formula  symmetry  system  functional  result
KLiNb2O6  R3m  ordered R3m structure with 70% unlike-atom pairs  RPBE  conduction-band effective mass 2.73 m_0
MnCoB2  Pmn2_1  +1% strain along [100], no Poisson relaxation  DFT (PBEsol)  density of states within about 0.2 eV of the Fermi energy 0.511 states/eV per atom; spin polarisation in the vicinity of the Fermi level -48.39 %; largest atomic spin magnetic moment 1.673 μB; strain energy 1.186 meV/atom; σ (uniaxial, tension positive) 5.017 GPa